First-principles data

compound  space group  case  theory  remark  ¹⁷⁷Hf HFC principal value A_ii (lowest in magnitude) [MHz]  ¹⁷⁷Hf principal hyperfine coupling constant (middle by magnitude) [MHz]  ¹⁷⁷Hf A-tensor eigenvalue of largest magnitude [MHz]
monoclinic HfO2  P2_1/c  Mo_Hf center, charge -1, spin 3/2, about C1 symmetry, nucleus: Hf with 7 O at 2.05 to 2.26 Å, 3.38 Å from the atom with the most spin  HSE06  hardly checked against measurements for such a metal; the isotropic part lacks core polarization  3.84  4.13  4.35